According to MACE-MPA-0 (machine-learned potential), ordered Cd₀.₅Zn₀.₅O (Cm, no. 8) (-3% biaxial strain in the (001) plane) has a volume per atom of 14.2 Å3/atom.